Compound & Space group & System & Method & Remark & Result \\
\hline
isolated neutral He–Kr atom pair & - & lowest-energy electronic solution found, head-on encounter, energy as E$_{CM}$ & scalar-relativistic ωB97M-V & the same calculation in r2SCAN missed its lab check on noble gases' repulsion below 80 eV & r$_{min}$(E = 1000 eV) 0.2413 angstrom; r$_{min}$(E = 3000 eV) 0.1377 angstrom \\
wurtzite ZnO with Ti on 2.08% of the cation sites and compensating vacancies on 2.08% of the cation sites & - & stress-free, one quasi-random Zn46TiO48 cell, single domain & DFT-HSE06 & not checked against measurements & stiffness matrix element C11 198 GPa; stiffness matrix element C12 111 GPa; stiffness matrix element C13 97 GPa; stiffness matrix element C33 203 GPa; stiffness matrix element C44 41 GPa \\
monoclinic HfO₂ & P2₁/c & Tc on the Hf site, μ_tot(q = -4) = 1 μB, μ_tot(q = -5) = 0 μB & DD-r2SCAN & one charge is never the lowest (negative U); the host also self-traps holes; such values missed their lab check & vertical emission energy for radiative hole capture at charge state -5 4.76 eV; vertical photoionization energy for hole emission from charge state -4 6.51 eV \\
wurtzite AlN with Cr on 4.17% of the cation sites & - & stress-free, one quasi-random Al46Cr2N48 cell & r2SCAN+rVV10 & the same calculation in HSE06 missed its lab check & calculated energy band gap (counting any defect levels) 0.89 eV \\
amorphous In-Zn oxide (In:Zn = 5:1) & - & O atom (bonded to 3 In and 1 Zn at 2.05 to 2.19 Å), defect-free, quenched sample 2 & DFT-r2SCAN & such values missed their lab check; a learned potential made the glass & electric quadrupole coupling constant C_Q of the O-17 nucleus -1.62 MHz; η$_{Q}$ 0.84 \\
polar orthorhombic (Pca21) Hf0.5Zr0.5O2 with Y on 3.12% of the cation sites, Sc on 3.12% of the cation sites and compensating vacancies on 1.56% of the O sites & - & stress-free, one quasi-random Hf15Zr15YScO63 cell, lowest unconstrained path found for polarization reversal in 32 formula units & DFT-PBEsol & not checked against measurements & energy barrier to polarisation reversal, ΔE$_{b}$ 40.2 meV per formula unit \\
N_O defect in amorphous In$_{2}$O$_{3}$ & - & O site whose first shell was In at 2.15, 2.17, 2.20 and 2.33 Å, electron chemical potential at the CBM, atomic chemical potentials set by ½N$_{2}$ and ½O$_{2}$ & HISS & a learned potential made the glass; not checked against measurements, and a related check on crystals missed; one site in one model & E$_{form}$, charge state +1 5.89 eV; E$_{form}$, charge state -1 3.83 eV \\
gas-phase dissociative ionization e⁻ + MgH(vinyl) → MgH + C2H3⁺ + 2 e⁻ & - & - & B2GP-PLYP-D3(BJ)//ωB97X-D3(BJ) & not checked against measurements & thermodynamic energy threshold E$_{thr}$ at 0 K 11.63 eV \\